Simulation summary

hexagonal NiSe [P63/mmc] by GW (G0W0 from HSE06) => calculated band gap 1.30 eV
C10H8N6Se2Zn [C2/c] by r2SCAN+rVV10 => H 1s PDOS per atom integrated over occupied states 0.7, barycentre of the filled part of the H 1s band referenced to the valence band edge E_v -6.35 eV, Se 4p PDOS per atom integrated over occupied states 4.3, barycentre of the filled part of the Se 4p band referenced to the valence band edge E_v -1.12 eV
Bi2 In1 P2 Pt7 [I4/mmm] by r²SCAN => Fermi-level density of states 0.25 per eV per atom
Mg3GaSn4 [Pmmm] by r²SCAN => E_form -0.01 eV per atom
Cd1 Cl8 Pb2 Sn1 [P2/m] by r2SCAN+rVV10 => Pb 6s PDOS per atom integrated over occupied states 2.0, barycentre of the filled part of the Pb 6s band referenced to the valence band edge E_v -6.53 eV, Pb 6p PDOS per atom integrated over occupied states 1.2, Cd 4d PDOS per atom integrated over occupied states 10, barycentre of the filled part of the Cd 4d band referenced to the valence band edge E_v -7.72 eV, Sn 5s PDOS per atom integrated over occupied states 2.0
In1 Mn4 Zr5 [P4/mmm] by r²SCAN => unscreened plasma energy of the conduction electrons 3.28 eV, smallest principal Drude plasma energy ħω_p 1.16 eV, lowest plasmon energy ħω_pl 14.79 eV, plasmonic FOM (−Re ε/Im ε) at 633 nm 0.11, solar absorptance α_s (opaque) 41 %, T_vis of a 10 nm film 26 %
TlCu2ZrCl8 [P-1] by r2SCAN+rVV10 => separation of the two highest valence bands in the VBM spin channel 0.31 eV
C18H18Eu2N2O22 [P-1] by r2SCAN+rVV10 => shear modulus μ 14.4 GPa, Young's modulus E 36.6 GPa, Poisson ratio (ν) 0.27, density ρ 2.52 g/cm³, bulk modulus B 20.6 GPa, universal elastic anisotropy (A_U) 5.3
Br2 Cl4 Cs2 Th1 [C2/m] by r2SCAN+rVV10 => minimum thorium–chlorine bond distance d_min 2.68 Å, minimum thorium–bromine bond distance d_min 2.85 Å, minimum cesium–chlorine bond distance d_min 3.65 Å
O12 P4 V1 [C2/c] by HSE06 => maximum absolute local magnetic moment on V (atomic-sphere integration) 0.80 μB
Ra3Mg2Sb4 [C2/m] by r2SCAN+rVV10 => absorptive part of the interband relative permittivity at 0.5 eV 0.88, absorptive part of the interband relative permittivity at 0.75 eV 0.77, absorptive part of the interband relative permittivity at 1 eV 0.94, absorptive part of the interband relative permittivity at 1.25 eV 1.2, absorptive part of the interband relative permittivity at 1.5 eV 1.9, absorptive part of the interband relative permittivity at 2 eV 4.3
Ca1 O5 Se2 [Pbca] by r²SCAN => bulk modulus B_0 34 GPa
Ca3YIn4 [P4/mmm] by r²SCAN => average Bader volume per Ca atom 15.5 Å³, average Bader volume per Y atom 18.8 Å³, average Bader volume per In atom 39.3 Å³
Ag2 In1 Sc1 Se4 [I-4] by r2SCAN+rVV10 => electron density-of-states effective mass 0.32 m_0, effective DOS N_c (T = 300 K) 4.5e+18 cm^-3, CB1–CB2 separation 0.85 eV, m_h* 3.2 m_0, hole density-of-states effective mass 6.9 m_0, N_v at 300 K 4.5e+20 cm^-3
Ir1 Nb1 Zn1 [P-62m] by r²SCAN => calculated band gap 0.00 eV
La4 Se5 Y1 [I4/m] by r2SCAN+rVV10 => 11 component of the elastic stiffness tensor in Voigt notation 168 GPa, 12 component of the elastic stiffness tensor in Voigt notation 45.8 GPa, 13 component of the elastic stiffness tensor in Voigt notation 20.4 GPa, 33 component of the elastic stiffness tensor in Voigt notation 190 GPa, 44 component of the elastic stiffness tensor in Voigt notation 16.8 GPa, 66 component of the elastic stiffness tensor in Voigt notation 41.4 GPa
Sc5AsSe5 [C2/m] by r²SCAN => minimum scandium–selenium bond distance d_min 2.65 Å, minimum scandium–arsenic bond distance d_min 2.67 Å
2H-SnS2 by r2SCAN+rVV10 => Sn 5s PDOS per atom integrated over occupied states 1.2, barycentre of the filled part of the Sn 5s band referenced to the valence band edge E_v -7.51 eV, Sn 5p PDOS per atom integrated over occupied states 2.0, S 3p PDOS per atom integrated over occupied states 4.5, barycentre of the filled part of the S 3p band referenced to the valence band edge E_v -1.91 eV
Bi1 In1 N2 Ti4 [P-6m2] by r²SCAN => E_form -1.05 eV per atom
AgCmSe2 [P-42_1m] by r2SCAN+rVV10 => calculated lowest direct bandgap 1.37 eV
S4 Se2 Ta1 V2 [P3m1] by r2SCAN+SOC => MAE/V -6.17 MJ/m³, magnetocrystalline anisotropy (MCA) -3.4 meV per magnetic atom
Bi1 La1 O2 S1 [P3m1] by r²SCAN => CBM effective mass 0.65 m_0
Nb1 Si1 [P2_13] by r²SCAN => E_form -0.47 eV per atom
Al1 Pd5 Zn4 [P4/mmm] by r²SCAN (remark: metallic, and in good metals electrons carry most of the heat) => Pugh's ductility index (B/G) 3.14, longitudinal sound velocity v_L 4.85 km s⁻¹, shear sound velocity 2.29 km s⁻¹, v_m 2.58 km s⁻¹, characteristic Debye temperature Θ 319 K, minimum lattice thermal conductivity 0.90 W/mK